HSE06 on r2SCAN geometries gives an In atom (bonded to 5 O and 1 H; to 5 O without the defect; 2.08 Å from the defect) at interstitial H (charge -1; as H on metal; nearest metals In at 2.0 Å, In at 2.1 Å, In at 2.4 Å, In at 2.8 Å and In at 3.3 Å) in amorphous In2O3 (remark: such values missed their lab check, which had only other elements; a learned potential made the glass; usually not the lowest form at this charge) a ¹¹⁵In quadrupolar coupling constant C_Q of -156 MHz. PBEsol predicts that the band of the Mo-O stretch of O bonded to Mo (one mode per cell) at the reacting site after the step MoO2Cl2 → MoOCl2* + O* on clean (111) surface of platinum (1.1 nm² surface cell) (remark: the product may have lower forms) has a d_avg of the bonds involved in the stretching mode of 1.670 Å. HSE06 gives a near-interface Ga dangling bond (3 × N back bonds) with CH3 added, Si3N4 on polar GaN faces (depth 0.6 Å in the GaN, Ga-polar (0001) face against Si3N4, interface 1) (remark: one site in one model; its depth differs with its charge) a net spin magnetic moment in charge state +1 of 1 μB and a highest Hirshfeld atomic spin density, on N, q = +1 of 0.55 μB. rev-vdW-DF2//r2SCAN+rVV10 gives RuCp2 adsorbed on bare monoclinic ZrO2(001) (intact molecule, surface coverage 0.93 nm^-2) (remark: not checked against measurements; the surface is metastable, as it has a lower form; a bond of the surface opens) an E_ads (negative for stable adsorption) of -0.94 eV. r2SCAN+rVV10 on rescaled r2SCAN geometries predicts that Cl_{i} in rhodium monosilicide in Pnma (most stable configuration, Cl chemical potential from HCl (reactant) and H2 (product)) (remark: not checked against measurements) has an energy of solution ΔE_sol (ZPE not included) of 5.85 eV and a ZPE-corrected solution energy (ZPE from r2SCAN) of 5.85 eV. HSE06 ΔSCF on r2SCAN geometries predicts that a Zn atom (neighbours O at 1.89, 1.92, 2.04 and 2.06 Å; nearest metal Zn at 2.51 Å; 1.93 Å from the defect) at an O vacancy (charge +2; the missing O was bonded to 1 Ga and 2 Zn; nearest metals Zn at 1.9 Å, Ga at 2.2 Å, Zn at 2.6 Å, Ga at 3.2 Å and Ga at 3.9 Å) in Ga-Zn-O in the amorphous phase (Ga:Zn at. ratio 1:2) (remark: not checked against measurements; a learned potential made the glass; includes a lasting rearrangement of the glass; without the cell's charged background, about 0.2 eV higher per unit of positive charge) has a Zn 2p core-level binding energy shift relative to the Zn average in the defect-free film of 0.59 eV. r2SCAN+rVV10 gives a freestanding (100)-oriented Hf0.5Zr0.5O2 thin film 6 cation layers thick, cut from the ferroelectric orthorhombic Pca2_1 phase (polar axis c, alternating Hf and Zr cation planes, 1×2 surface supercell, unpassivated, 1 Ba_Hf + 1 V_O per 51 Å² cell, dopants in the middle layers) (remark: not checked against measurements) an E_sol(Ba) per Ba, rocksalt BaO absorbed, monoclinic HfO2 expelled of 1.549 eV per Ba. rev-vdW-DF2 gives the decomposition of surface-bound CHCHCH to surface-bound CHCHC and hydrogen adatom on Rh(100) (remark: this method missed its lab check) an activation barrier relative to the adsorbed reactant of 0.86 eV.